Computed values

Formula; Space group; System; Method; Remark; Result
ZnNaAs; P4/nmm, tetragonal; +1.5% biaxial strain in the (001) plane; LDA; -; "E_strain 3.130 meV atom⁻¹; average in-plane stress (tensile positive) 1.703 GPa"
Sn3Hf3N8; R-3m, rhombohedral; -2% biaxial strain in the (11-20) plane; PBEsol; -; "E_strain 13.39 meV atom⁻¹; average in-plane stress (tensile positive) -8.088 GPa"
ordered Ga0.5Al0.5P; P3m1, trigonal; +1% uniaxial strain along [0001]; GFN1-xTB (tight binding); -; "E_strain 0.899 meV atom⁻¹; uniaxial stress σ (positive in tension) 1.300 GPa"
TiSnBa2O6; P4/mmm, tetragonal; +1% biaxial strain in the (110) plane, other dimensions held; CHGNet 0.3.0 (machine-learned potential); -; "E_strain 2.922 meV atom⁻¹; average in-plane stress (tensile positive) 3.266 GPa"
GeSi3; Cm; -3% biaxial strain in the (001) plane; PET-OMAD-S (machine-learned potential); -; "E_strain 22.09 meV atom⁻¹; average in-plane stress (tensile positive) -5.899 GPa"
ordered MgSn0.5Si0.5O3; R3, rhombohedral; +2.4% uniaxial strain along [0001]; PBE+D3(BJ); -; "E_strain 4.385 meV atom⁻¹; uniaxial stress σ (positive in tension) 5.696 GPa"
Cd2I3Cl; R-3m; +0.8% biaxial strain in the (0001) plane; vdW-DF-cx; -; "E_strain 0.726 meV atom⁻¹; average in-plane stress (tensile positive) 0.432 GPa"
MgZn4O5; I-4m2; -1.5% uniaxial strain along [001]; rigid-ion Morse (force field); -; "E_strain 0.321 meV atom⁻¹; uniaxial stress σ (positive in tension) -0.556 GPa"
SiTi; Fm-3m; -1.5% biaxial strain in the (001) plane; PBEsol; doubtful: it includes the strain energy of another functional's geometry; E_strain -3.414 meV atom⁻¹
ordered In0.75Ga0.25N; Cm, monoclinic; +2.4% biaxial strain in the (001) plane; PBE; -; "E_strain 11.14 meV atom⁻¹; average in-plane stress (tensile positive) 4.881 GPa"
Ni2Si; Pnma; +3% biaxial strain in the (001) plane, other dimensions held; PET-MAD-S 1.6 (machine-learned potential); -; "E_strain 21.51 meV atom⁻¹; average in-plane stress (tensile positive) 9.962 GPa"
InPS4; I-4, tetragonal; -1% biaxial strain in the (001) plane; LDA; -; "E_strain 0.429 meV atom⁻¹; average in-plane stress (tensile positive) -0.224 GPa"
IrRu3O8; Cmmm, orthorhombic; +2% biaxial strain in the (010) plane; GFN1-xTB (tight binding); -; "E_strain 7.689 meV atom⁻¹; average in-plane stress (tensile positive) 5.776 GPa"
Sc4YN5; C2/m, monoclinic; -2% biaxial strain in the (001) plane; r²SCAN; -; "E_strain 14.94 meV atom⁻¹; average in-plane stress (tensile positive) -9.827 GPa"
NiAs-type barium oxide; -; -0.8% uniaxial strain along [1-100]; rigid-ion Morse (force field); -; "E_strain 0.208 meV atom⁻¹; uniaxial stress σ (positive in tension) -0.393 GPa"
MnP-type nickel monosilicide; -; +2.4% uniaxial strain along [001]; GFN1-xTB (tight binding); doubtful: it relaxed to a cell whose proportions differ from the given one's by over 8%; "E_strain 2.196 meV atom⁻¹; uniaxial stress σ (positive in tension) 1.560 GPa"